With GGA-PBEsol, we obtain for Sc2TiGaC in P4/mmm, no. 123 a N(E) within ~0.2 eV of E_F of 0.467 states/eV per atom, a G_H of 98.88 GPa, a polycrystalline Young's modulus (Hill) of 234.2 GPa, an elastic constant C11 of 278.2 GPa, an elastic constant C12 of 30.62 GPa and an elastic constant C13 of 47.42 GPa.
Calculations on Li2PbGeSe2S2 in Fmm2, no. 42 with DFT-LDA yield an E_form of -0.82 eV atom⁻¹.
Calculations on barium aluminum oxide in C2, no. 5 (-1.2% [001] uniaxial strain) with GGA-PBEsol (remark: doubtful) yield a smallest first-neighbour distance of barium of 2.679 Å and a d_max from Ba to its first coordination shell of 3.540 Å.
Calculations on HgZn2Te3 in P3m1, no. 156 with HSE yield a lowest zone-centre optic mode frequency (negative when imaginary) of 27.63 cm^-1.